the gas-phase reaction ZnH(OMe) → Zn + MeOH by transition-state theory on PBE0-D3(BJ) (remark: not checked against measurements) → log10 of the high-pressure-limit unimolecular rate constant k∞ in s⁻¹ at 200 °C -13.8, log10 of the high-pressure-limit unimolecular rate constant k∞ in s⁻¹ at 300 °C -8.9, log10 of the high-pressure-limit unimolecular rate constant k∞ in s⁻¹ at 400 °C -5.5
gas-phase reaction SnMe3(NiPr2) → SnHMe3 + iPrN=CMe2 by transition-state theory on CCSD(T)//PBE0-D3(BJ) (remark: not checked against measurements) → log10 of the high-pressure-limit unimolecular rate constant k∞ in s⁻¹ at 200 °C -13.4, log10 of the high-pressure-limit unimolecular rate constant k∞ in s⁻¹ at 300 °C -8.8, log10 of the high-pressure-limit unimolecular rate constant k∞ in s⁻¹ at 400 °C -5.5
gas-phase reaction SiH3(OSiMe3) → SiH2 + SiMe3(OH) by transition-state theory on r2SCAN-D4//PBE0-D3(BJ) (remark: not checked against measurements; the saddle lies below the separated products) → log10 of the high-pressure-limit unimolecular rate constant k∞ in s⁻¹ at 200 °C -22.1, log10 of the high-pressure-limit unimolecular rate constant k∞ in s⁻¹ at 300 °C -15.9, log10 of the high-pressure-limit unimolecular rate constant k∞ in s⁻¹ at 400 °C -11.4
gas-phase reaction Se(vinyl)2 → SeH(vinyl) + C2H2 by transition-state theory on ωB97M-V (remark: not checked against measurements) → log10 of the high-pressure-limit unimolecular rate constant k∞ in s⁻¹ at 200 °C -23.1, log10 of the high-pressure-limit unimolecular rate constant k∞ in s⁻¹ at 300 °C -16.6, log10 of the high-pressure-limit unimolecular rate constant k∞ in s⁻¹ at 400 °C -12.0
gas-phase reaction HfCp(OiPr)3 → HfCpH(OiPr)2 + Me2CO by transition-state theory on ωB97M-V//PBE0-D3(BJ) (remark: not checked against measurements; the saddle lies below the separated products) → log10 of the high-pressure-limit unimolecular rate constant k∞ in s⁻¹ at 200 °C -7.8, log10 of the high-pressure-limit unimolecular rate constant k∞ in s⁻¹ at 300 °C -4.0, log10 of the high-pressure-limit unimolecular rate constant k∞ in s⁻¹ at 400 °C -1.4
gas-phase reaction As(OMe)3 → AsH(OMe)2 + HCHO by transition-state theory on r2SCAN-D4//PBE0-D3(BJ) (remark: not checked against measurements) → log10 of the high-pressure-limit unimolecular rate constant k∞ in s⁻¹ at 200 °C -9.4, log10 of the high-pressure-limit unimolecular rate constant k∞ in s⁻¹ at 300 °C -5.5, log10 of the high-pressure-limit unimolecular rate constant k∞ in s⁻¹ at 400 °C -2.7
gas-phase reaction TaF4(NMe2) → TaHF4 + MeN=CH2 by transition-state theory on r2SCAN-D4//PBE0-D3(BJ) (remark: not checked against measurements; the saddle lies below the separated products) → log10 of the high-pressure-limit unimolecular rate constant k∞ in s⁻¹ at 200 °C -7.4, log10 of the high-pressure-limit unimolecular rate constant k∞ in s⁻¹ at 300 °C -3.8, log10 of the high-pressure-limit unimolecular rate constant k∞ in s⁻¹ at 400 °C -1.3
gas-phase reaction SiEtF3 → SiHF3 + C2H4 by transition-state theory on CCSD(T)//PBE0-D3(BJ) (remark: not checked against measurements) → log10 of the high-pressure-limit unimolecular rate constant k∞ in s⁻¹ at 200 °C -28.0, log10 of the high-pressure-limit unimolecular rate constant k∞ in s⁻¹ at 300 °C -20.9, log10 of the high-pressure-limit unimolecular rate constant k∞ in s⁻¹ at 400 °C -15.9
gas-phase reaction Ta(tBu)Cl4 → TaHCl4 + Me2C=CH2 by transition-state theory on CCSD(T)//PBE0-D3(BJ) (remark: not checked against measurements; the saddle lies below the separated products) → log10 of the high-pressure-limit unimolecular rate constant k∞ in s⁻¹ at 200 °C 2.1, log10 of the high-pressure-limit unimolecular rate constant k∞ in s⁻¹ at 300 °C 3.9, log10 of the high-pressure-limit unimolecular rate constant k∞ in s⁻¹ at 400 °C 5.2
the gas-phase reaction B(vinyl)Cl2 → BHCl2 + C2H2 by transition-state theory on ωB97M-V//PBE0-D3(BJ) (remark: not checked against measurements) → log10 of the high-pressure-limit unimolecular rate constant k∞ in s⁻¹ at 200 °C -14.3, log10 of the high-pressure-limit unimolecular rate constant k∞ in s⁻¹ at 300 °C -9.5, log10 of the high-pressure-limit unimolecular rate constant k∞ in s⁻¹ at 400 °C -6.0
gas-phase reaction SiMe3(NEt2) → SiHMe3 + EtN=CHMe by transition-state theory on ωB97M-V//PBE0-D3(BJ) (remark: not checked against measurements) → log10 of the high-pressure-limit unimolecular rate constant k∞ in s⁻¹ at 200 °C -24.4, log10 of the high-pressure-limit unimolecular rate constant k∞ in s⁻¹ at 300 °C -17.9, log10 of the high-pressure-limit unimolecular rate constant k∞ in s⁻¹ at 400 °C -13.3
gas-phase reaction BMe2(OEt) → BHMe2 + MeCHO by transition-state theory on CCSD(T)//PBE0-D3(BJ) (remark: not checked against measurements) → log10 of the high-pressure-limit unimolecular rate constant k∞ in s⁻¹ at 200 °C -11.6, log10 of the high-pressure-limit unimolecular rate constant k∞ in s⁻¹ at 300 °C -7.2, log10 of the high-pressure-limit unimolecular rate constant k∞ in s⁻¹ at 400 °C -4.1